r2SCAN-D4//PBE0-D3(BJ) gives the gas-phase reaction MoO2Cl2 + HF → MoO2FCl + HCl (remark: not checked against measurements; the barrier from the reactants' complex may be much higher) an activation enthalpy at 298 K (one step, from separated reactants) of 27.1 kJ/mol.